C6H12PN3 (R3m) by r2SCAN+rVV10 shifted to the HSE06 gap → energy at which direct absorption first reaches 1 per micrometre 5.23 eV, calculated onset energy in excess of the band gap Eg 0.14 eV, energy at which direct absorption first reaches 10 per micrometre 5.34 eV, α_direct at λ = 589 nm 0.00 per μm, ideal solar conversion efficiency of a 0.5 micron thick PV cell without phonon-assisted absorption 0.0 %
K3Nb3O6(BO3)2 (P31m, no. 157) by r2SCAN shifted to the HSE06 gap → energy at which direct absorption first reaches 1 per micrometre 4.56 eV, calculated onset energy in excess of the band gap Eg 0.64 eV, energy at which direct absorption first reaches 10 per micrometre 4.84 eV, α_direct at λ = 589 nm 0.00 per μm, ideal solar conversion efficiency of a 0.5 micron thick PV cell without phonon-assisted absorption 0.0 %
SrAgIrF6 (P-31c, no. 163) by r2SCAN shifted to the HSE06 gap → energy at which direct absorption first reaches 1 per micrometre 4.10 eV, calculated onset energy in excess of the band gap Eg 0.33 eV, energy at which direct absorption first reaches 10 per micrometre 5.54 eV, α_direct at λ = 589 nm 0.00 per μm, ideal solar conversion efficiency of a 0.5 micron thick PV cell without phonon-assisted absorption 0.0 %
Pb2ZnO2I2 (C2/m) by r2SCAN shifted to the HSE06 gap + SOC → energy at which direct absorption first reaches 1 per micrometre 2.85 eV, calculated onset energy in excess of the band gap Eg 0.03 eV, energy at which direct absorption first reaches 10 per micrometre 3.30 eV, α_direct at λ = 589 nm 0.00 per μm, ideal solar conversion efficiency of a 0.5 micron thick PV cell without phonon-assisted absorption 6.1 %
celsian (barium aluminosilicate) by r2SCAN shifted to the HSE06 gap → energy at which direct absorption first reaches 1 per micrometre 7.54 eV, calculated onset energy in excess of the band gap Eg 0.89 eV, energy at which direct absorption first reaches 10 per micrometre 8.21 eV, α_direct at λ = 589 nm 0.00 per μm, ideal solar conversion efficiency of a 0.5 micron thick PV cell without phonon-assisted absorption 0.0 %
Fr2GeF6 (P-3m1, no. 164) by r2SCAN shifted to the HSE06 gap → energy at which direct absorption first reaches 1 per micrometre 8.48 eV, calculated onset energy in excess of the band gap Eg 0.28 eV, energy at which direct absorption first reaches 10 per micrometre 9.10 eV, α_direct at λ = 589 nm 0.00 per μm, ideal solar conversion efficiency of a 0.5 micron thick PV cell without phonon-assisted absorption 0.0 %
GdYO2S (P3m1, no. 156) by r2SCAN shifted to the HSE06 gap → energy at which direct absorption first reaches 1 per micrometre 4.62 eV, calculated onset energy in excess of the band gap Eg 0.50 eV, energy at which direct absorption first reaches 10 per micrometre 5.15 eV, α_direct at λ = 589 nm 0.00 per μm, ideal solar conversion efficiency of a 0.5 micron thick PV cell without phonon-assisted absorption 0.0 %
Na2BiScS4 (P2/m, no. 10) by r2SCAN shifted to the HSE06 gap → energy at which direct absorption first reaches 1 per micrometre 3.24 eV, calculated onset energy in excess of the band gap Eg 0.54 eV, energy at which direct absorption first reaches 10 per micrometre 3.48 eV, α_direct at λ = 589 nm 0.00 per μm, ideal solar conversion efficiency of a 0.5 micron thick PV cell without phonon-assisted absorption 2.3 %
CsSmW2O8 (P-3m1, no. 164) by r2SCAN shifted to the HSE06 gap (remark: 4f levels left out) → energy at which direct absorption first reaches 1 per micrometre 6.25 eV, calculated onset energy in excess of the band gap Eg 0.10 eV, energy at which direct absorption first reaches 10 per micrometre 6.47 eV, α_direct at λ = 589 nm 0.00 per μm, ideal solar conversion efficiency of a 0.5 micron thick PV cell without phonon-assisted absorption 0.0 %
9R-barium manganite by r2SCAN+U shifted to the HSE06 gap → energy at which direct absorption first reaches 1 per micrometre 3.72 eV, calculated onset energy in excess of the band gap Eg 0.16 eV, energy at which direct absorption first reaches 10 per micrometre 3.79 eV, α_direct at λ = 589 nm 0.00 per μm, ideal solar conversion efficiency of a 0.5 micron thick PV cell without phonon-assisted absorption 0.5 %
Ac2CdZrO6 (P2_1/c, no. 14) by r2SCAN shifted to the HSE06 gap → energy at which direct absorption first reaches 1 per micrometre 5.80 eV, calculated onset energy in excess of the band gap Eg 0.69 eV, energy at which direct absorption first reaches 10 per micrometre 6.05 eV, α_direct at λ = 589 nm 0.00 per μm, ideal solar conversion efficiency of a 0.5 micron thick PV cell without phonon-assisted absorption 0.0 %
KCaBiCl6 (P-31c) by r2SCAN+rVV10 shifted to the HSE06 gap → energy at which direct absorption first reaches 1 per micrometre 5.30 eV, calculated onset energy in excess of the band gap Eg 0.09 eV, energy at which direct absorption first reaches 10 per micrometre 5.33 eV, α_direct at λ = 589 nm 0.00 per μm, ideal solar conversion efficiency of a 0.5 micron thick PV cell without phonon-assisted absorption 0.0 %